* (100)-oriented tetragonal CaTi2Ga4 surface in I4/mmm, #139, 3.4 Å thick layer: DFT-r2SCAN (remark: doubtful) density of electronic states g(E) within roughly 0.2 eV on either side of the Fermi level 1.050 states/eV per atom
* (100)-oriented monoclinic NbW2Mo8 surface in C2/m, #12, 16.8 Å thick layer: DFT-HSE06 calculated E_gap 0.00 eV
* orthorhombic CrSeI in Pmmn, #59, nanosheet, 3-layer stack: rVV10 net magnetization 1.00 μB/atom
* hexagonal Ti4CuGaN2 in P-6m2, #187, Cu_i^{×} defect, 32 atoms/cell: DFT-PBEsol density of electronic states g(E) within roughly 0.4 eV on either side of the Fermi level 0.573 states/eV per atom